First-principles data

| formula | symmetry | system | measured | functional | result |
|---|---|---|---|---|---|
| TiWO4 | C2/m | - | - | r2SCAN+rVV10 | transport spin polarisation P$_{t}$ (negative for minority spin) 0.00 %; v$_{F}$ (rms) 2.13 10⁵ m/s; min. plasma freq. over all directions 1.48 eV; resistivity scaling figure of merit ρ$_{0}$ × λ 36.5 10⁻¹⁶ Ω m²; best-axis resistivity scaling figure of merit ρ$_{0}$ × λ 27.6 10⁻¹⁶ Ω m²; resistivity × electron MFP, worst axis 44.8 10⁻¹⁶ Ω m² |
| orthorhombic MgSiN$_{2}$ (magnesium silicon nitride) | #33 | temperature: 300 | - | Boltzmann equation in PET-MAD, on a structure that the potential relaxed and DFT didn't | average lattice thermal conductivity at room temperature from the Boltzmann transport equation with a machine-learned potential 50.09 W/mK; κ$_{L}$ along the highest-κ$_{L}$ direction (BTE, MLIP, 300 K) 51.66 W/mK; phonon thermal conductivity κ$_{ph}$ in the direction where it is lowest, from the Boltzmann equation with an ML potential at room temperature 47.51 W/mK; anisotropy factor κ$_{lat}$(max)/κ$_{lat}$(min) at room temperature from the BTE with MLIP force constants 1.09; direction-averaged LTC in the isotopically pure limit at room temperature (MLP-based phonon BTE) 52.27 W/mK; avg. phonon linewidth/frequency (300 K, BTE, ML potential) 0.45 % |
| orthorhombic CoFe$_{2}$Se$_{2}$S | #59 | (001)-oriented surface | - | r²SCAN | surface energy per unit area 0.05 J/m² |
| Ge7Se | P2/m | - | - | HSE06 | ΔE$_{f}$ -0.04 eV per atom |
| MgSb2O6 | P42/mnm | - | - | r²SCAN | compression modulus 187 GPa |
| monoclinic RuAsTe | #14 | (001)-oriented surface | - | r²SCAN | surface energy per unit area 1.12 J/m² |
| monoclinic Na$_{2}$S$_{3}$ (disodium trisulfide) | #15 | - | - | DD-r2SCANH | offset of the lowest direct gap above the band gap computed with DD-r²SCANH 0.00 eV |
| Cu4B4TeSe7 | P1 | - | - | HSE06 | high-frequency dielectric constant 7.85; lowest zone-center optical phonon frequency 67 cm⁻¹; maximum zone-center phonon frequency with LO-TO splitting 646 cm⁻¹ |
| orthorhombic Al$_{2}$TiO$_{5}$ (dialuminium titanium pentaoxide) | #62 | temperature: 300 | Al2TiO5 (tialite, Cmcm): thermal conductivity = 2 W/(m K) (ceramic, sintered at 1500 C, density only 2.9-3.0 g/cm3) | r²SCAN | lattice thermal conductivity along the most conductive direction at room temperature (BTE, r2SCAN) 14.15 W/mK; lattice contribution to the thermal conductivity at room temperature (directional average, single isotope per element, r2SCAN + BTE) 13.22 W/mK; fractional four-phonon contribution to the inverse lifetime of heat-carrying phonons at room temperature from Boltzmann transport theory at the r2SCAN level 6.0 %; phonon mean free path at 50% cumulative lattice thermal conductivity at room temperature (BTE, r2SCAN) 108.2 nm; aa component of the lattice thermal conductivity tensor at room temperature (BTE with r2SCAN force constants) 13.05 W/mK; component of the lattice thermal conductivity tensor along b at room temperature (DFT-r2SCAN, BTE) 14.15 W/mK |
| rhombohedral InSiPSe | #160 | - | - | r2SCAN+rVV10 | density ρ 4.28 g/cm³; energy relative to the most stable decomposition products 140 meV per atom; cohesion energy 3.70 eV per atom |
| trigonal Pb$_{4}$CuSe$_{4}$I | #156 | - | - | HSEsol | ΔE$_{f}$ -0.53 eV per atom |
| monoclinic strontium protactinium phosphide Sr$_{2}$PaP$_{3}$ | #12 | - | - | r²SCAN | high-frequency dielectric constant 10.17 |
| orthorhombic lutetium tungsten boride LuWB$_{4}$ | #55 | (010)-oriented surface | - | r²SCAN | surface energy per unit area 2.90 J/m² |
| AgInTe2 | R3m | temperature: 300, bands: hse06, doping: 20 | - | Boltzmann transport with scattering in proportion to the density of states (r2SCAN's bands fitted to HSE06's, with spin-orbit coupling) | S (n-type, 10²⁰ cm⁻³, 300 K, τ ∝ 1/DOS) -122 μV/K; thermoelectric power for 10²⁰ holes/cm³ at room temperature in the DOS scattering model 33 μV/K |
| tetragonal intermetallic TaGaAl$_{2}$ | #139 | - | - | GGA-PBEsol | modulus of elasticity in shear 106 GPa; modulus of elasticity in tension 254 GPa |
| orthorhombic MnGeO$_{4}$ | #65 | - | - | r²SCAN | maximum atomic magnetic moment μ$_{max}$ 2.46 μB; magnetization 0.00 T; min(E$_{non}$-FM) − E$_{FM}$ -11 meV per magnetic atom |
| γ-tellurium(IV) oxide | #19 | wavelength: 193 | - | HSE06 | n(193 nm, HSE06) 2.19; birefringence at 193 nm from the HSE06 band structure 0.374 |
| cubic palladium aluminum silicide PdAlSi | #216 | - | - | r²SCAN | modulus of elasticity in shear 34 GPa; modulus of elasticity in tension 93 GPa |
| LaYNi2O7 | Imma | - | - | r2SCAN+U | density ρ 6.05 g/cm³ |
| monoclinic sodium tungsten oxide Na$_{4}$WO$_{5}$ | #14 | - | - | r²SCAN | modulus of elasticity in shear 50 GPa; modulus of elasticity in tension 120 GPa |
| monoclinic AgAuSiSe$_{3}$ | #9 | - | - | r2SCAN+rVV10 | lattice thermal conductivity along the most conductive direction at room temperature (BTE, r2SCAN) 0.58 W/mK |
| Fe2GeS4 | P-42m | - | - | r²SCAN | modulus of elasticity in shear 30 GPa; modulus of elasticity in tension 74 GPa |
| Cs3CuO3 | P-1 | temperature: 300 | - | r2SCAN+U | r2SCAN+U Boltzmann-transport lattice thermal conductivity κ$_{l}$ along the highest-κ direction at room temperature 1.11 W/mK; directionally averaged isotopically pure lattice thermal conductivity κ$_{lat}$ at room temperature from the Boltzmann transport equation with r²SCAN+U 0.81 W/mK; relative weight of four-phonon processes in the scattering of heat-conducting phonons at room temperature (r2SCAN+U Boltzmann transport) 14.0 %; Λ$_{50}$ (r2SCAN+U phonon BTE, 300 K) 8.2 nm; κ$_{ph}$,a (300 K, r2SCAN+U BTE) 0.83 W/mK; κ$_{lat}$,b (300 K, BTE, r²SCAN+U) 0.80 W/mK |
| orthorhombic intermetallic BaAg$_{8}$ | #65 | - | - | r²SCAN | compression modulus 61 GPa |